Calculated properties

Cl substituting for Si at the coincidence interface of tetragonal MoSi2(110) with Ti(0001), most favourable solute site, one atom per 0.71 nm² of interface, 4:9 surface-cell matching, twisted by 0.1°, Ti lattice strained 2.8% and 2.5% by r2SCAN (remark: an idealized interface, with no sites tried inside the Ti; a lower structure may exist; a lower, rearranged form isn't counted) -> nearest Ti neighbor distance of the Cl solute 2.37 Å, nearest Mo neighbor distance of the Cl solute 2.47 Å, nearest Si neighbor distance of the Cl solute 2.53 Å, Hirshfeld spin moment of the Cl solute 0.00 Bohr magnetons, volume of the Voronoi polyhedron around the Cl solute 14.8 Å³
Cl substituting for Si at the coincidence interface of C54 TiSi2(001) with Ru(0001), most stable site, one solute atom per 0.79 nm², matched at 1:3 surface cells, rotated by 29.9°, Ru strained by 2% and 1.4%, with a the shortest axis and c the longest by r2SCAN (remark: an idealized interface, with no sites tried inside the Ru) -> nearest Ti neighbor distance of the Cl solute 2.45 Å, nearest Si neighbor distance of the Cl solute 2.78 Å, Bader charge of the Cl solute -0.83 e, volume of the Voronoi polyhedron around the Cl solute 15.1 Å³
Cl substituting for Sc at the coincidence interface of Al3Sc(111) with Ti-terminated TiN(111), most stable site, one solute atom per 0.87 nm², matched at 1:4 surface cells, rotated by 0°, TiN strained by -3.4% and -3.4% by r2SCAN (remark: an idealized interface, with no sites tried inside the TiN) -> nearest Ti neighbor distance of the Cl solute 2.36 Å, nearest Al neighbor distance of the Cl solute 3.00 Å, Bader charge of the Cl solute -0.99 e, Hirshfeld spin moment of the Cl solute 0.00 Bohr magnetons, volume of the Voronoi polyhedron around the Cl solute 16.6 Å³